First-principles data

At the transition-state theory on r²SCAN+rVV10 (no better than guessing on published processes) level, the initial uptake of RuO4 after the inhibitor butanethiol (100 Pa; a full layer wherever it stays) on bare Cu(111) surface versus a methylated amorphous SiO2 surface used to model SiOCH, with 2.8 Si-CH3 and 1.4 OH per nm² (precursor gas at 10 Pa) (remark: this method missed its lab check on sticking probabilities; first steps on ideal surfaces, not a film's selectivity; one patch of a glass that a learned potential made; the slab may have a lower form; this approach missed its lab check on selectivity; uptake on Cu(111) is rough; uptake on SiOCH may be too low) shows a log10 of the ratio of the uptake rate on Cu(111) to that on SiOCH at 150 °C of 6.1 and a log10 of the ratio of the uptake rate on Cu(111) to that on SiOCH at 250 °C of 5.1.